## MgAs₂ (space group I4₁22, no. 98), calcium on the magnesium site, substitution level 1/8
PET-OMAD-S (machine-learned potential) results
energy of substitution: -0.76 eV

## Mo₂Pd₃ (space group I4/mmm, no. 139)
PET-OMat-S (machine-learned potential) results
remark: without LO-TO splitting
maximum zone-center phonon frequency (no LO-TO splitting): 215 cm-1

## BaIrRhB₂ (space group I-4m2, no. 119), (100) surface plane, d_slab = 3.9 Å
GGA-PBEsol results
surface energy per unit area: 1.66 J/m²

## galena (lead(II) sulfide), nickel on the lead site, substitution level 1/16
BLYP results
total spin magnetic moment of the cell: 2 μB
largest local spin magnetic moment μ_spin: 1.228 μB